{"formula": "L12 NbRu3", "sg": "Pm-3m", "case": "Pb substituting for Ru, 1 in 24", "xc": "DFT (r2SCAN)", "remark": "doubtful", "energy of substitution [eV]": 0.75}
{"formula": "Sc6As5Te", "sg": "C2/m", "case": "Ga substituting for Sc (site 2 of 2), 1 in 18", "xc": "PET-OMat-S (machine-learned potential)", "energy of substitution [eV]": 3.27}
{"formula": "As4 B1 Ga1 In2", "sg": "Pmm2, no. 25", "case": "S substitutional on As (S_As) (next to 2 B), 1 in every 16 substituted", "xc": "PBEsol+D3(BJ)", "remark": "doubtful: it includes the strain energy of another functional's geometry", "energy of substitution [eV]": -0.84}
{"formula": "ordered AlAs0.8Sb0.2", "sg": "Cm, no. 8", "case": "Ge substitutional on As (Ge_As) (site 2 of 2), 1 in every 12 substituted", "xc": "DFT (PBEsol)", "remark": "doubtful", "energy of substitution [eV]": 1.64}